Simulation summary

TaTe3 (P21/m) by r²SCAN+rVV10 -> volume 27.6 A^3/atom